[PBE] TaSi2 (P3_212, #153), Ge-on-Si substitution, on 1 of 18 sublattice sites (remark: doubtful: it includes the strain energy of another functional's geometry): substitution energy = 0.59 eV
[PET-OMat-S (machine-learned potential)] Cs2PbO3 (Cmc2_1, #36), Sb-on-Pb substitution, on 1 of 6 sublattice sites: substitution energy = -2.27 eV